First-principles data

1. Sn₂Ge₉Si₅ (#8), substitutional bismuth impurity at the germanium site (site 2 of 9), 1-in-27 replacement: vdW-DF3-opt2 (remark: doubtful: it includes the strain energy of another functional's geometry) ΔE_sub 1.48 eV
2. LaAg₄Zn (#216), substitutional zirconium impurity at the lanthanum site, 1-in-4 replacement: MACE-MPA-0 (machine-learned potential) ΔE_sub 1.61 eV
3. NiAs-type BaO, substitutional calcium impurity at the barium site, 1-in-18 replacement: DFT (PBEsol) ΔE_sub -0.12 eV
4. Rb₂K₂HgP₂ (#166), substitutional sulfur impurity at the phosphorus site, 1-in-8 replacement: SevenNet-0+D3(BJ) (machine-learned potential) ΔE_sub -1.84 eV
5. cubic perovskite SrFeO₃, substitutional phosphorus impurity at the oxygen site, 1-in-24 replacement: BLYP (remark: doubtful: it includes the strain energy of another functional's geometry) ΔE_sub 2.03 eV
6. Fe2PtNi (I4/mmm), Zn substituting for Fe, 1 in 16: HSE06 hybrid DFT (remark: doubtful: it includes the strain energy of another functional's geometry) ΔE_sub -0.53 eV
7. Al2PAs (C222), Te substituting for As (site 1 of 2), 1 in 12: r2SCAN+SOC (remark: doubtful: it includes the strain energy of another functional's geometry) ΔE_sub 1.32 eV
8. SnGe₁₁ (#6), substitutional phosphorus impurity at the germanium site (site 1 of 11), 1-in-44 replacement: r2SCAN+SOC (remark: doubtful: it includes the strain energy of another functional's geometry) ΔE_sub 0.57 eV
9. Hf2TaPt9 (P4/mmm), Zr substituting for Hf, 1 in 4: r2SCAN meta-GGA ΔE_sub 0.14 eV
10. Ti₂TaRu₄Al (#123), substitutional iron impurity at the ruthenium site, 1-in-16 replacement: DFT (PBEsol) ΔE_sub 0.67 eV
11. KNaLaNbO₅ (#129), substitutional germanium impurity at the niobium site, 1-in-4 replacement: DFT (PBEsol) ΔE_sub 5.77 eV
12. Ba2LaTaO6 (R-3), Au substituting for Ta, 1 in 4: HSE06 hybrid DFT ΔE_sub 11.68 eV
13. Fe₃Al₂Si₃ (#2), substitutional selenium impurity at the silicon site (11-fold site), 1-in-12 replacement: PET-OMat-S (machine-learned potential) ΔE_sub 1.94 eV
14. Ti₂Ru₃Sb₂ (#160), substitutional arsenic impurity at the antimony site (11-fold site), 1-in-14 replacement: r2SCAN meta-GGA ΔE_sub 0.17 eV
15. La₂Rh₃ZnP₄ (#115), substitutional lithium impurity at the zinc site, 1-in-4 replacement: r2SCAN meta-GGA ΔE_sub -0.92 eV
16. AgCuNiSn (#40), substitutional palladium impurity at the copper site, 1-in-8 replacement: MACE-MPA-0 (machine-learned potential) ΔE_sub -0.78 eV
17. B2 RhIn, substitutional bismuth impurity at the rhodium site, 1-in-16 replacement: PET-OMat-S (machine-learned potential) ΔE_sub 3.40 eV
18. Pb₅Sn₂Se₂Te₅ (#8), substitutional germanium impurity at the tin site (next to 3 Se and 3 Te), 1-in-6 replacement: r2SCAN meta-GGA ΔE_sub 0.66 eV
19. Sc₄S₃ (#65), substitutional selenium impurity at the sulfur site (site 1 of 2), 1-in-12 replacement: HSE06 hybrid DFT (remark: doubtful: it includes the strain energy of another functional's geometry) ΔE_sub 0.72 eV
20. YAgPd₆O₈ (#200), substitutional fluorine impurity at the oxygen site, 1-in-16 replacement: r2SCAN+D3(BJ) (remark: doubtful: it includes the strain energy of another functional's geometry) ΔE_sub -0.07 eV
21. Y₂Pd₅Si₂ (#123), substitutional germanium impurity at the silicon site, 1-in-8 replacement: DFT (PBEsol) ΔE_sub 0.47 eV
22. Nb₄Mo₅ (#139), substitutional hafnium impurity at the niobium site, 1-in-12 replacement: mBEEF (remark: doubtful: it includes the strain energy of another functional's geometry) ΔE_sub 0.22 eV
23. CaSc4Se5 (C2/m), Y substituting for Sc (site 1 of 2), 1 in 12: PET-OMAD-S (machine-learned potential) ΔE_sub -0.26 eV
24. Co4N (Pm-3m), Se substituting for N, 1 in 8: DFT (PBEsol) (remark: doubtful: a label or description may not fit the structure that was computed) ΔE_sub 3.08 eV